gaseous Te(NEtMe)2⁺, doublet, cation of: bis(ethylmethylamido)tellurium by ωB97X-D3(BJ) (remark: the ion is at best metastable) => shortest Te-N distance (center to ligand) 1.923 Å, longest Te-N distance (center to ligand) 1.979 Å, N-Te-N angle 101 degrees